When the MgHgS2(010) surface (Pmc2_1, no. 26) (14.0 Å thick) is calculated with DFT-PBEsol, the surface formation energy is 0.24 J m-2.
When the (100) surface of Sc2Cu2In (P4/mbm) (10.7 Å film) is calculated with DFT-PBEsol, the surface formation energy is 1.65 J m-2.
When the NaFeGe2O6(001) surface (C2/c, no. 15) (10.5 Å thick) is calculated with PBEsol+U (remark: not the ground state; doubtful: it includes the strain energy of another functional's geometry), the surface formation energy is 1.12 J m-2.
When the Ag2Cu(100) surface (P4/nmm, no. 129) (9.9 Å thick) is calculated with DFT-PBEsol, the surface formation energy is 1.31 J m-2.
We ran TM on the CdInSbS(11-20) surface (R3m, no. 160) (11.0 Å thick) (remark: doubtful: it includes the strain energy of another functional's geometry) and found that its surface formation energy is 0.33 J m-2.
When the RuNi4Al5(101) surface (P4/mmm, no. 123) (11.4 Å thick) is calculated with MACE-MPA-0 (machine-learned potential), the surface formation energy is 2.41 J m-2.
We ran DFT (r2SCAN) on the (11-20) surface of Sc2C (P-3m1) (8.2 Å film) and found that its surface formation energy is 1.72 J m-2.
When the CdHgTe2(11-20) surface (P3m1, no. 156) (4.6 Å thick) is calculated with HSE03 (remark: doubtful: it includes the strain energy of another functional's geometry), the surface formation energy is 0.12 J m-2.
We ran DFT (LDA) on the (110) surface of Ag9Cu (P4/mmm) (4.1 Å film) (remark: doubtful: it includes the strain energy of another functional's geometry) and found that its surface formation energy is 1.34 J m-2.
We ran hybrid DFT (HSE06) on the Ca5Zn4Ga(101) surface (P4/mmm, no. 123) (14.2 Å thick) (remark: doubtful: it includes the strain energy of another functional's geometry) and found that its surface formation energy is 0.81 J m-2.
When the ScHfRuCo(110) surface (P4mm, no. 99) (4.5 Å thick) is calculated with MACE-MPA-0 (machine-learned potential), the surface formation energy is 1.75 J m-2.
When the SrRuZnP(101) surface (P4/nmm, no. 129) (11.1 Å thick) is calculated with vdW-DF-C09 (remark: doubtful: it includes the strain energy of another functional's geometry), the surface formation energy is 1.02 J m-2.
When the Ni3Ge(100) surface (I4/mmm, no. 139) (3.6 Å thick) is calculated with PET-OMat-S (machine-learned potential), the surface formation energy is 1.81 J m-2.
We ran optB88-vdW on the (110) surface of CrNi4 (I4/m) (11.7 Å film) (remark: doubtful: it includes the strain energy of another functional's geometry) and found that its surface formation energy is 3.07 J m-2.
When the MgGa(11-20) surface (P-6m2, no. 187) (7.9 Å thick) is calculated with HSE12 (remark: doubtful: it includes the strain energy of another functional's geometry), the surface formation energy is 0.68 J m-2.
We ran r2SCAN+rVV10 on the Mn2Ga5(100) surface (P4/mbm, no. 127) (13.0 Å thick) (remark: doubtful: it includes the strain energy of another functional's geometry) and found that its surface formation energy is 1.32 J m-2.